Crystal  Case  Method  Remark  Ns↑ − Ns↓ in the atom's PAW sphere [electrons]  Atomic p spin population (PAW sphere) [electrons]  d component of the site-projected spin magnetisation (PAW sphere) [electrons]
reduced-density amorphous InGaZnO₄ (ρ = 4.75 g cm⁻³)  Zn atom (neighbours O at 1.86, 1.88 and 1.91 Å; nearest metal Ga at 3.06 Å; 4.64 Å from the defect) at an O vacancy holding two H (charge +1; as H2; the missing O was bonded to 1 Ga and 2 Zn; nearest metals Ga at 1.8 Å, Zn at 2.6 Å, Zn at 2.8 Å, In at 3.1 Å and Ga at 3.7 Å)  HSE06 on r2SCAN geometries  a learned potential made the glass; the structure isn't a minimum in HSE06; this form is never the stable one in HSE06  0.004  0.003  0.001